Hg₇S₄Te₃ (space group R3m)
functional: HSE06
remark: doubtful: it includes the strain energy of another functional's geometry
formation energy: -0.22 eV/atom

AsIn₄P₂Sb (space group P-42m)
functional: PET-OMAD-S (machine-learned potential)
formation energy: -0.14 eV/atom

GeC7 (space group P-43m)
functional: PBEsol
formation energy: 0.69 eV/atom

Gd₃SSc (space group Pm-3m)
functional: r²SCAN
formation energy: -0.72 eV/atom